Simulation summary

1. (0001) face of beta-Si3N4 carrying 6.0 NH2 sites and 6.0 NH sites per nm², band of the N-H stretch of hydrogen-bonded NH bonded to Hf and Si (one mode per cell) at the reacting site after the step N-H* + HfCp(NMe2)3 → N-Hf(C5H5)(NMe2)2* + HNMe2, supercell cross-section 1.5 nm²: r²SCAN+rVV10 (remark: such values missed their lab check in r2SCAN+rVV10; the product may have lower forms) band position (harmonic approximation) 3339 cm⁻¹, harmonic vibrational frequency upon H-to-D isotopic substitution 2436 cm⁻¹
2. otherwise H-passivated Si(001)-(2×1) surface, band of the antisymmetric deformation of GeH3 bonded to Ge (mixed with the antisymmetric deformation of GeH3 bonded to Si; 3 modes per cell) at the reacting site after the step Ge2H6(g) → GeH3* + GeH3* (at neighbouring atoms of two dimers in one row (bare Si and bare Ge)), supercell cross-section 2.4 nm²: rev-vdW-DF2 (remark: the product may have lower forms) intensity-weighted band center in the harmonic approximation 841 cm⁻¹
3. OH-terminated α-cristobalite SiO2(101) with 4.9 single Si-OH groups per nm², band of the Hf-Cl stretch of Cl bonded to Hf (one mode per cell) at the reacting site after the step Hf-O-H* + HfCl4 → Hf-O-HfCl3* + HCl (earlier: HfCl4 binds at O-H and loses Cl as HCl, then H2O replaces the grafted group's Cl with OH, releasing HCl (three times)), supercell cross-section 1.6 nm²: DFT (PBEsol) (remark: such values missed their lab check in r2SCAN+rVV10; the product may have lower forms; less sure, as it couples to atoms that were held) band position (harmonic approximation) 326 cm⁻¹
4. hydroxylated monoclinic HfO2(-111) with terminal and bridging OH densities of 2.3 and 2.3 nm⁻² respectively, band of the bend of CH bonded to two C (the 6th highest in wavenumber of 9 such; 3 modes per cell) at the reacting site after the step OH* + aniline → NHPh* + H2O, supercell cross-section 1.3 nm²: DFT (PBEsol) (remark: such values missed their lab check in r2SCAN+rVV10; the product may have lower forms) intensity-weighted band center in the harmonic approximation 968 cm⁻¹
5. (0001) face of 4H-SiC with each surface silicon capped by a single hydrogen atom, band of the Si-H stretch of SiH bonded to three C (12 modes per cell), supercell cross-section 1.0 nm²: r²SCAN+rVV10 intensity-weighted band center in the harmonic approximation 2204 cm⁻¹, ν_anh (Morse estimate) 2128 cm⁻¹, harmonic vibrational frequency upon H-to-D isotopic substitution 1588 cm⁻¹